Simulation summary

With PET-OMat-S (machine-learned potential), we obtain for SnNi2Pd (P4/mmm, tetragonal) a modulus of rigidity (Hill average) of 63.32 GPa, a Young's modulus (Voigt–Reuss–Hill average) of 167.6 GPa, an elastic stiffness c11 of 226.1 GPa, an elastic stiffness c12 of 121.5 GPa, an elastic stiffness c13 of 130.8 GPa and an elastic stiffness c33 of 205.4 GPa.

Calculations on SnCu2SiF12 (P-1, triclinic) with PBEsol yield a volume per atom of 12.1 Å^3/atom.

Calculations on CoTaSi (Cmcm, orthorhombic) with PET-OMat-S (machine-learned potential) yield a volume per atom of 13.3 Å^3/atom.

Calculations on NbSc2SbO8 (Cmmm, orthorhombic) with SevenNet-0 (machine-learned potential) yield a bulk modulus K of 173 GPa.

Calculations on MoVSiC3 (P3m1, trigonal) with SCAN yield a density of electronic states g(E) within roughly 0.2 eV on either side of the Fermi level of 0.456 states/eV per atom.

With rev-vdW-DF2, we obtain for Cu2RuO5 (I4mm, tetragonal) a volume per atom of 16.7 Å^3/atom.

Calculations on CoPtPd2 (Pmmm) with EAM (force field) yield a volume per atom of 13.9 Å^3/atom.

With HSE06, we obtain for BaEr2MnO5 (Immm) a magnetic moment per atom of 1.20 μB/atom.

With r2SCAN, we obtain for CuIn4O7 (C2/m, monoclinic) (under an applied pressure of 8 GPa) a density of electronic states g(E) within roughly 0.4 eV on either side of the Fermi level of 0.064 states/eV per atom.

Calculations on RuFeP2 (P21/m) (-0.5% biaxial strain in the (001) plane) with r2SCAN yield a magnetic moment per atom of 0.11 μB/atom.

Calculations on Pd7Fe (Fm-3m, cubic) with LDA yield a volume per atom of 13.9 Å^3/atom.

Calculations on Co6NiRu (Pmm2, orthorhombic) with r2SCAN (remark: doubtful: it includes the strain energy of another functional's geometry) yield an enthalpy of formation of 0.07 eV/atom.

Calculations on AlCd2AgS4 (Ama2, orthorhombic) with SevenNet-0 (machine-learned potential) yield a bulk modulus K of 47 GPa.

With r2SCAN, we obtain for Sn3Pb3S4Se2 (C2/m, monoclinic) (remark: doubtful: the gap is so narrow that the bands may be crossed or inverted) a computed minimum direct band gap of 0.069 eV.

With PBEsol+U, we obtain for PbFeBa2O6 (Fm-3m, cubic) (under an applied pressure of 6 GPa) (remark: not the ground state) a density of electronic states g(E) within roughly 0.2 eV on either side of the Fermi level of 0.130 states/eV per atom, a spin polarization ratio near the Fermi energy of 97.79 % and a largest on-site spin moment of 3.670 μ_B.

Calculations on NbSc2LiO6 (P2_1/c, monoclinic) with SevenNet-0 (machine-learned potential) yield a minimum optical phonon frequency ω_min at the Γ point (imaginary modes negative) of -55.09 cm^-1.

With r2SCAN, we obtain for In4AlSb4As (I-4m2) an enthalpy of formation of -0.26 eV/atom.

With PBEsol, we obtain for CuPt5 (P-62m, hexagonal) a volume per atom of 14.6 Å^3/atom.

With SevenNet-0 (machine-learned potential), we obtain for a 2D sheet of PbFI (remark: without LO-TO splitting) a maximum zone-center phonon frequency (no LO-TO splitting) of 240 cm^-1.

Calculations on Ag3AuZn (Cm, monoclinic) with r2SCAN yield a density of electronic states g(E) within roughly 0.4 eV on either side of the Fermi level of 0.260 states/eV per atom.

Calculations on NiPd2Fe (P2/m, monoclinic) with LDA yield a computed band gap of 0.00 eV.

With v2-sregTM, we obtain for FeRuNaP2 (F222, orthorhombic) (I-4m2 site ordering) a density of electronic states g(E) within roughly 0.4 eV on either side of the Fermi level of 0.551 states/eV per atom.

With SCAN, we obtain for cesium hydrosulfide (CsHS) (P2_1/m, monoclinic) an electron effective mass m* of 0.40 m_0.

With PET-OMAD-S (machine-learned potential), we obtain for Cd3Mg2S3Te2 (I-4m2) a bulk modulus K of 49 GPa.